First-principles data

crystal & system & functional & remark & energy change on reactant adsorption (adsorbed minus separated) [eV] & net energy change from isolated reactants to isolated products [eV] & energy of the separated products relative to the separated reactants for the best site identified [eV] & reaction energy from isolated reactants to adsorbed products (before desorption) [eV] & energy required to desorb the gaseous product [eV] \\
\hline
(101) surface of α-cristobalite SiO$_2$ with 4.9 Q³ silanols per nm² & reaction Zn-O-H* + ZrCl4 → Zn-O-ZrCl3* + HCl (next cycle's ligand exchange; following O-H* + ZnMe2 → O-ZnMe* + CH4 and then O-ZnMe* + H2O → O-Zn(OH)* + CH4; the grafted Zn is bonded to one O and one OH of the surface), periodic cell with a 1.63 nm² cross section & rev-vdW-DF2//r2SCAN+rVV10 & not checked against measurements & -1.53 & -0.32 & -0.36 & -0.74 & 0.43 \\